shorted capacitor of tetragonal (P4mm) BaTiO3 (001) on SrO-ended SrRuO3(001) and under TiN(001), 17 cation planes thick, ending in TiO2, cubic perovskite SrRuO3 and rock-salt TiN strained to fit the film, abrupt single-domain model, polarized away from the top interface, at the interface that the polarization points away from by r2SCAN+rVV10 (remark: not checked against measurements; the top electrode is strained by up to 6.1%) -> areal density of contacts from the film's Ti to the electrode's Ti 25.4 per nm², shortest length of contacts from the film's Ti to the electrode's Ti 2.91 Å, mean length of contacts from the film's Ti to the electrode's Ti 2.95 Å